- thortveitite-type Sc2Si2O7, F_i: the study of a defect (r²SCAN, against HSE06's band edges, with one trapped carrier's self-interaction removed) formation energy of the defect with the Fermi level at mid-gap, under growth conditions that favour it 0.94 eV, F_i formation energy (EF at midgap, elemental F reference) -2.00 eV
- cubic spinel Zn2GeO4 in Fd-3m, no. 227, H_i: the study of a defect (r²SCAN, against HSE06's band edges) formation energy of the defect with the Fermi level at mid-gap, under growth conditions that favour it 0.38 eV
- Mg4CrN4Se in I-4, Li on Mg's site: the study of a defect (r²SCAN+rVV10, against HSE06's band edges, with one trapped carrier's self-interaction removed) formation energy of the defect with the Fermi level at mid-gap, under growth conditions that favour it 1.43 eV, acceptor PL peak energy 1.69 eV
- orthorhombic ordered Ga0.2Al0.8Sb in Cmc21, no. 36, H_i: the study of a defect (r²SCAN+rVV10, against HSE06's band edges) formation energy of the defect with the Fermi level at mid-gap, under growth conditions that favour it 1.59 eV